First-principles data

CaAlSi4 (space group R-3m); r²SCAN; E_f -0.20 eV atom⁻¹